Calculated properties

Within PBEsol, Sr substituting for Cs in Cs2InF5 (P4/mmm) (1 in 8) is found to have a ΔE_sub of -0.25 eV. Within MACE-MPA-0 (machine-learned potential), a Si dopant on an Al site (Si_Al) (site 1 of 2) in Y-Ni-Al compound YNi2Al3 (P6/mmm, no. 191) (1 in 18) is found to have a ΔE_sub of -0.02 eV.